DFT results

| Crystal | Space group | Theory | Rigidity modulus [GPa] | Elastic modulus [GPa] |
|---|---|---|---|---|
| Co3Ir | P2/m | DFT (r2SCAN) | 79 | 213 |
| PdSe4SnTl2 | I4/mcm | DFT (r2SCAN) | 12 | 31 |
| Hf8N9Sc2Sn2 | P4/mmm | DFT (r2SCAN) | 94 | 241 |
| FeNi7O8 | I4/mmm | r²SCAN+U | 99 | 256 |
| MoReSi16W6 | Pmma | DFT (r2SCAN) | 197 | 461 |
| W4ReSi10 | Immm | DFT (r2SCAN) | 191 | 452 |
| CeO16Th7 | C2/m | DFT (r2SCAN) | 91 | 237 |
| Ba2H4Pd | Pnma | r²SCAN+rVV10 | 25 | 62 |
| AsBSe3 | P21/c | r²SCAN+rVV10 | 5 | 13 |
| Sr2MgCdAs2Se | P63mc | DFT (r2SCAN) | 33 | 81 |
| Bi2Hf5N4 | P-3m1 | r²SCAN+rVV10 | 55 | 140 |
| KNa3Mg4H12 | Im-3 | DFT (r2SCAN) | 31 | 74 |
| BaSrAs2 | P-62m | DFT (r2SCAN) | 22 | 56 |
| Co2DyGa | Pmma | DFT (r2SCAN) | 48 | 125 |
| NaRhSSe | R3m | r²SCAN+rVV10 | 36 | 92 |
| AsLuO3 | Pnma | DFT (r2SCAN) | 59 | 152 |